Computed values

HSE06 predicts that InCdRh (space group Imma, no. 74) has a calculated energy gap of 0.00 eV.